Calculated properties

HSE06 hybrid DFT gives an Al atom (bonded to 1 F at 1.74 Å, 3 O at 1.76 to 2.09 Å and 1 Si at 2.40 Å; bonded to the added F; 2.2 Å into the amorphous Al2O3 from the interface) at an O vacancy with added F (charge -1; 1.1 Å into the amorphous Al2O3 from the interface) in a stack of amorphous Al2O3 on amorphous SiO2 (remark: one small model of the interface; atoms move off their sites) a ground-state IAO charge of Al of 1.06 e.
HSE06 hybrid DFT gives an Al atom (bonded to 4 O at 1.75 to 1.77 Å; 2.1 Å into the amorphous Al2O3 from the interface) in a stack of a-HfO2-coated a-Al2O3 (remark: one small model of the interface) a ground-state IAO charge of Al of 1.34 e.
HSE06 hybrid DFT predicts that an Al atom (bonded to 4 O at 1.75 to 1.82 Å; 6.2 Å into the amorphous Al2O3 from the interface) in a stack of Al2O3/InP(001) stack (In-terminated substrate) (remark: one small model of the interface) has a ground-state IAO charge of Al of 1.36 e.
HSE06 hybrid DFT gives an Al atom (bonded to 6 O at 1.86 to 2.06 Å; 5.2 Å into the amorphous Al2O3 from the interface) in a stack of Al2O3/GaSb(001) stack (Ga-terminated substrate) (remark: one small model of the interface) a ground-state IAO charge of Al of 1.29 e.
HSE06 hybrid DFT gives an Al atom (bonded to 4 O at 1.77 to 1.89 Å; 3.1 Å into the amorphous Al2O3 from the interface at the Si face (0001) of 4H-SiC) in a stack of Al2O3 on (0001) 4H-SiC (remark: one small model of the interface) a ground-state IAO charge of Al of 1.32 e.
HSE06 hybrid DFT gives an Al atom (bonded to 3 O at 1.84 to 1.86 Å and 1 Zr at 3.18 Å; 1.6 Å from the defect's centre; 0.2 Å into the amorphous ZrO2 from the interface) at an O vacancy (charge 0; 1.7 Å into the amorphous ZrO2 from the interface) in a stack of amorphous ZrO2 on amorphous Al2O3 (remark: one small model of the interface) a ground-state IAO charge of Al of 0.73 e.
HSE06 on HSE06+D3(BJ) geometries predicts that an Al atom (bonded to 4 O at 1.71 to 1.93 Å; 2.0 Å into the amorphous Al2O3 from the interface) in a stack of a-Al2O3/SnO(001) heterostructure (remark: one small model of the interface) has a ground-state IAO charge of Al of 1.33 e.
HSE06 hybrid DFT predicts that an Al atom (bonded to 6 O at 1.79 to 2.15 Å; 0.7 Å into the amorphous Al2O3 from the interface) in a stack of orthorhombic Hf0.5Zr0.5O2(100) on amorphous Al2O3 (remark: one small model of the interface; the alloy is an ordered stand-in) has a ground-state IAO charge of Al of 1.20 e.
HSE06 hybrid DFT predicts that an Al atom (bonded to 5 O at 1.79 to 1.94 Å; 2.3 Å from the defect's centre; 5.5 Å into the amorphous Al2O3 from the interface) at an O vacancy (charge 0; 4.2 Å into the amorphous Al2O3 from the interface) in a stack of a-Al2O3-coated a-In3GaZn2O8 (remark: one small model of the interface) has a ground-state IAO charge of Al of 1.25 e.
HSE06 hybrid DFT predicts that an Al atom (bonded to 4 As at 2.48 Å; 0.7 Å into the In0.5Al0.5As from the interface) in a stack of pseudomorphic In0.5Al0.5As on In0.5Ga0.5As(001) (remark: one small model of the interface; the alloy is an ordered stand-in) has a ground-state IAO charge of Al of 0.33 e.
HSE06 hybrid DFT gives an Al atom (bonded to 6 O at 1.83 to 2.03 Å; 2.1 Å into the amorphous Al2O3 from the interface) in a stack of amorphous Al2O3 on amorphous InGaZn4O7 (remark: one small model of the interface) a ground-state IAO charge of Al of 1.25 e.
HSE06 hybrid DFT gives an Al atom (bonded to 4 O at 1.72 to 1.78 Å; 3.4 Å from the defect's centre; 0.9 Å into the amorphous InGaZnO4 from the interface) at an O vacancy with added 2 F (charge 0; 0.5 Å into the amorphous Al2O3 from the interface) in a stack of a-Al2O3-coated a-InGaZnO4 (remark: one small model of the interface; includes a wider rearrangement of the stack; atoms move off their sites) a ground-state IAO charge of Al of 1.24 e.